Computed values

Within DFT-r2SCAN, an O atom (bonded to 3 In and 1 Ga; 3.12 Å from the defect) at an O vacancy (charge 0; the missing O was bonded to 1 In, 1 Ga and 1 Zn; nearest metals In at 1.6 Å, Ga at 1.7 Å, Zn at 1.8 Å, In at 3.7 Å and Zn at 4.0 Å) in reduced-density amorphous InGaZnO₄ (ρ = 4.75 g cm⁻³) (remark: not checked against measurements; a learned potential made the glass; with the core hole its sign may differ) is found to have an initial-state O 1s core-level binding energy shift relative to the O average in the defect-free film of -0.46 eV and a defect-induced initial-state shift in the O 1s binding energy of the same atom of -0.16 eV. An O atom (bonded to 2 Ga and 1 Zn; 3.00 Å from the defect) at an O vacancy (charge 0; the missing O was bonded to 2 In and 1 Ga; nearest metals Ga at 1.6 Å, In at 1.7 Å, In at 2.2 Å, Zn at 3.8 Å and In at 3.9 Å) in amorphous In-Ga-Zn oxide (In:Ga:Zn = 2:1:1) was studied in DFT-r2SCAN (remark: not checked against measurements; a learned potential made the glass; with the core hole its sign may differ), where its initial-state O 1s core-level binding energy shift relative to the O average in the defect-free film equals 0.31 eV and its defect-induced initial-state shift in the O 1s binding energy of the same atom equals -0.04 eV. An O atom (bonded to 1 In, 1 Ga and 1 Zn; 3.34 Å from the defect) at interstitial H (charge -1; as a hydroxyl; nearest metals Ga at 2.3 Å, In at 2.4 Å, Zn at 2.7 Å, In at 2.7 Å and Zn at 2.8 Å) in In-Ga-Zn oxide (amorphous, 2:1:2 metal atomic ratio) was studied in DFT-r2SCAN (remark: not checked against measurements; a learned potential made the glass; it may ionize in a larger cell; metals trap two of the electrons, and in HSE06 such forms are almost never as stable as charge +1; without the cell's charged background, about 0.2 eV higher per unit of positive charge; with the core hole its sign may differ), where its initial-state O 1s core-level binding energy shift relative to the O average in the defect-free film equals -0.41 eV and its defect-induced initial-state shift in the O 1s binding energy of the same atom equals 0.08 eV. An O atom (bonded to 2 Ga and 1 Zn; 3.94 Å from the defect) at an O vacancy holding two H (charge 0; as two H on metals; the missing O was bonded to 1 In, 1 Ga and 1 Zn; nearest metals Ga at 2.2 Å, Zn at 2.2 Å, In at 2.3 Å, Zn at 3.3 Å and Zn at 3.5 Å) in In-Ga-Zn oxide (amorphous, 1:3:6 metal atomic ratio) was studied in DFT-r2SCAN (remark: not checked against measurements; a learned potential made the glass; with the core hole its sign may differ), where its initial-state O 1s core-level binding energy shift relative to the O average in the defect-free film equals 0.26 eV and its defect-induced initial-state shift in the O 1s binding energy of the same atom equals -0.07 eV. Within DFT-r2SCAN, an O atom (bonded to 4 In; to 3 In without the defect; 2.64 Å from the defect) at interstitial H (charge -1; as H on metal; nearest metals In at 1.9 Å, Zn at 2.0 Å, In at 2.0 Å, Ga at 3.2 Å and In at 3.5 Å) in In-Ga-Zn oxide (amorphous, 4:1:1 metal atomic ratio) (remark: not checked against measurements; a learned potential made the glass; usually not the lowest form at this charge; without the cell's charged background, about 0.2 eV higher per unit of positive charge; with the core hole its sign may differ) is found to have an initial-state O 1s core-level binding energy shift relative to the O average in the defect-free film of -0.53 eV and a defect-induced initial-state shift in the O 1s binding energy of the same atom of -0.06 eV. Within DFT-r2SCAN, an O atom (bonded to 3 In and 1 Zn; 3.29 Å from the defect) at an O vacancy holding one H (charge -1; as H on metal; the missing O was bonded to 1 In, 1 Ga and 2 Zn; nearest metals Ga at 1.7 Å, Zn at 2.1 Å, In at 2.5 Å, Zn at 2.9 Å and Zn at 3.5 Å) in In-Ga-Zn oxide (amorphous, 4:2:3 metal atomic ratio) (remark: not checked against measurements; a learned potential made the glass; it may ionize in a larger cell; metals trap two of the electrons, and in HSE06 such forms are almost never as stable as charge +1; without the cell's charged background, about 0.2 eV higher per unit of positive charge; with the core hole its sign may differ) is found to have an initial-state O 1s core-level binding energy shift relative to the O average in the defect-free film of 0.48 eV and a defect-induced initial-state shift in the O 1s binding energy of the same atom of 0.15 eV. An O atom (bonded to 1 Ga and 3 Zn; 3.24 Å from the defect) at an O vacancy (charge 0; the missing O was bonded to 1 In, 1 Ga and 2 Zn; nearest metals Ga at 1.6 Å, Zn at 1.7 Å, In at 2.4 Å, Zn at 2.6 Å and Zn at 3.3 Å) in In-Ga-Zn oxide (amorphous, 1:1:4 metal atomic ratio) was studied in DFT-r2SCAN (remark: not checked against measurements; a learned potential made the glass; with the core hole its sign may differ), where its initial-state O 1s core-level binding energy shift relative to the O average in the defect-free film equals 0.70 eV and its defect-induced initial-state shift in the O 1s binding energy of the same atom equals 0.06 eV. An O atom (bonded to 1 In, 1 Ga and 1 Zn; 1.58 Å from the defect) at interstitial H (charge +1; as a hydroxyl; nearest metals In at 2.5 Å, Zn at 2.5 Å, In at 2.7 Å, In at 2.7 Å and Zn at 2.7 Å) in In-Ga-Zn oxide (amorphous, 1:1:2 metal atomic ratio) was studied in DFT-r2SCAN (remark: not checked against measurements; a learned potential made the glass; without the cell's charged background, about 0.2 eV higher per unit of positive charge; with the core hole its sign may differ), where its initial-state O 1s core-level binding energy shift relative to the O average in the defect-free film equals -0.03 eV and its defect-induced initial-state shift in the O 1s binding energy of the same atom equals 0.39 eV. Within DFT-r2SCAN, an O atom (neighbours Ga at 1.97 Å (which has 5 O), In at 2.15 Å (5 O), Ga at 2.15 Å (6 O), In at 2.28 Å (6 O)) in amorphous In-Ga-O with In:Ga = 1:2 (pristine structure from quench run 1) (remark: not checked against measurements; a learned potential made the glass) is found to have an initial-state O 1s core-level binding energy shift relative to the O average in the defect-free film of 0.12 eV. Within DFT-r2SCAN, an O atom (bonded to 2 Ga and 1 Zn; 3.05 Å from the defect) at interstitial H (charge -1; as H on metal; nearest metals Zn at 1.6 Å, Zn at 1.8 Å, Zn at 2.6 Å, Ga at 2.9 Å and Zn at 3.2 Å) in amorphous Ga-Zn-O with Ga:Zn = 1:5 (remark: not checked against measurements; a learned potential made the glass; usually not the lowest form at this charge; without the cell's charged background, about 0.2 eV higher per unit of positive charge; with the core hole its sign may differ) is found to have an initial-state O 1s core-level binding energy shift relative to the O average in the defect-free film of 0.24 eV and a defect-induced initial-state shift in the O 1s binding energy of the same atom of 0.02 eV. Within DFT-r2SCAN, an O atom (bonded to 1 In and 3 Zn; 2.54 Å from the defect) at interstitial H (charge -1; as a hydroxyl; nearest metals Zn at 2.2 Å, Zn at 2.3 Å, Zn at 2.4 Å, Zn at 2.6 Å and In at 2.8 Å) in amorphous In-Zn oxide (In:Zn = 1:3) (remark: not checked against measurements; a learned potential made the glass; it may ionize in a larger cell; metals trap two of the electrons, and in HSE06 such forms are almost never as stable as charge +1; without the cell's charged background, about 0.2 eV higher per unit of positive charge; with the core hole its sign may differ) is found to have an initial-state O 1s core-level binding energy shift relative to the O average in the defect-free film of -0.18 eV and a defect-induced initial-state shift in the O 1s binding energy of the same atom of -0.35 eV. An O atom (bonded to 3 In; 2.28 Å from the defect) at interstitial H (charge -1; as H on metal; nearest metals Zn at 1.7 Å, Zn at 1.7 Å, In at 2.7 Å, In at 3.0 Å and Zn at 3.0 Å) in amorphous In-Zn oxide (In:Zn = 1:5) was studied in DFT-r2SCAN (remark: not checked against measurements; a learned potential made the glass; usually not the lowest form at this charge; without the cell's charged background, about 0.2 eV higher per unit of positive charge; with the core hole its sign may differ), where its initial-state O 1s core-level binding energy shift relative to the O average in the defect-free film equals 0.08 eV and its defect-induced initial-state shift in the O 1s binding energy of the same atom equals -0.24 eV.